Simulation summary

We ran r2SCANh on RhNbO4 (Pbcn) and found that its volume is 10.8 Å³/atom.